Calculated properties

| Crystal | Symmetry | Theory | Density of states within about 0.2 eV of the Fermi energy [states/eV per atom] |
|---|---|---|---|
| hexagonal Na6CO | P-6m2 | PBE | 0.330 |